First-principles data

Q: What does PBE give for tetragonal Co2SSe [P4mm, no. 99]?
A: The average DOS within approximately ±0.2 eV of the Fermi level is 1.179 states/eV per atom, the mean Fermi speed is 2.173 10⁵ m/s and the largest atomic spin magnetic moment is 0.041 μB.

Task: estimate the PBEsol result for orthorhombic PdCo2Ni [Pmm2, no. 25].
Answer: average DOS within approximately ±0.2 eV of the Fermi level 1.042 states/eV per atom, mean Fermi speed 2.769 10⁵ m/s, spin polarization P close to the Fermi level -71.28 % and largest atomic spin magnetic moment 1.922 μB